Compound, Case, Theory, Remark, Result
supported cluster of 5 nickel atoms on bare β-Mo₂N(001), "most stable configuration found, no reaction with the surface", GGA-PBEsol, the same calculation in r2SCAN+rVV10 missed its lab check; rests on an intact structure that is metastable against reacting with the surface; the flat form isn't level, energy cost of dividing into two surface-bound clusters with 3 and 2 atoms 0.41 eV
gas-phase dissociation TaCl5(NMe3) → TaCl4(NMe3) + Cl, -, r2SCAN-D4//ωB97X-D3(BJ), not checked against measurements, bond dissociation energy D_0 3.68 eV
OH-terminated amorphous SiO₂ (4.1 OH nm⁻²), "C atom (in C12H33HfN4; bonded to 3 H and C; C-C 1.53 Å; one of 3 alike) of reacted Hf(NEtMe)4 (turned into C12H33HfN4 (with H from the slab, on O)), adsorption density 0.69 nm⁻²", r2SCAN on r2SCAN+rVV10 geometries, "one small patch, and a learned potential made the glass; the surface is metastable, as it has a lower form; other products may be lower", "Bader atomic charge q(C) in the electronic ground state -0.01 e; net Bader charge of the core-ionized carbon atom, core-hole charge included -1.10 e; Bader electron gain ΔN of the adsorbate in response to core ionization (overestimates the transferred charge) 0.06; range (max − min) of C 1s shifts over like atoms in the initial-state approximation 0.06 eV"
aqueous species Mn(O₂)(H₂O)₄⁺, "distorted octahedral, quintet, ligand bound by 2 O; ligand, in any protonation state: peroxide", ωB97M-V/SMD//B3LYP-D4 with no outer waters, spin-contaminated, Wiberg bond order of the Mn–O bond to the ligand 0.55; lowest Mn–OH2 Wiberg bond index 0.14; max Wiberg BO for Mn–aqua bonds 0.19